First-principles data

DFT (PBE) gives ErFe2Si2 in I4/mmm, No. 139 (no spin) a formation energy of -0.68 eV/atom. PBEsol+DMFT at 600 K, paramagnetic gives Mn2MoO4 in Fd-3m, No. 227 (double counting: following, kelvin: 600) a gap of the paramagnet by DMFT of 1.3 eV, a paramagnet's largest lasting local moment along one axis by DMFT of 4.8 μB and a largest instantaneous local moment along one axis by DMFT of 4.83 μB. r2SCAN meta-GGA gives BaPt in Pnma, No. 62 a formation energy of -0.84 eV/atom. HSE06 hybrid DFT gives LaTaO4 (lanthanum tantalate) in Pmma, No. 51 a calculated band gap of 4.34 eV. r2SCAN meta-GGA gives AcAlSi2 in P-3m1 a volume of 23.3 Å³/atom. r2SCAN meta-GGA predicts that Pd6CuPb in P4/mmm, No. 123 has a net magnetic moment of 0.00 μB/atom. HSE06 with spin-orbit coupling gives ZnSc2Te4 in Fd-3m, No. 227 a calculated band gap of 0.00 eV. r2SCAN meta-GGA predicts that Zr3MoO8 in I-42m, No. 121 has a calculated band gap of 1.95 eV. DFT (PBE) gives BaIr in Pm-3m, No. 221 a volume of 26.8 Å³/atom. r2SCAN meta-GGA predicts that La3NiSb6 in C2/m, No. 12 has a net magnetic moment of 0.00 μB/atom. r2SCAN meta-GGA predicts that Pr2(CN2)3 in C2/m, No. 12 (remark: 4f moments left out) has a net magnetic moment of 0.00 μB/atom. r2SCAN meta-GGA predicts that GaGeO3(OH) in Pmc21, No. 26 (no spin) has a formation energy of -1.74 eV/atom.